formula  symmetry  functional  average plasma frequency ω_p [eV]
AcAl2  #141  r2SCAN, from the Fermi surface  3.64